Formula & Space group & Case & Method & Remark & Result \\
\hline
tetragonal erbium phosphate & - & interstitial hydrogen atom, optimal growth conditions for forming the defect & r2SCAN with HSE06 band edges & further charges may be stable & formation energy with Fermi level in mid gap 2.32 eV \\
C17H17O5P & P21 & H vacancy, site 2a at 0.45 0.4 0.39 & r2SCAN+rVV10 with HSE06 band edges & further charges may be stable & unpaired electrons (charge 0) 1 \\
Ba2Y2O5 & C2/m & interstitial Y & DD-RSH-CAM & - & transition level above valence band (+3/+2) 5.10 eV; transition level below conduction band (+3/+2) 0.62 eV \\
lutetium tantalate & I4$_1$/a, no. 88 & titanium at the tantalum position, optimal growth conditions for forming the defect & r2SCAN with HSE06 band edges & further charges may be stable & formation energy with Fermi level in mid gap -0.38 eV \\